First-principles data

- Ta3W2Ru [P3m1]: MS2 volume per atom 16 Å³/atom
- V5Cu [Cmmm]: optB88-vdW volume per atom 13 Å³/atom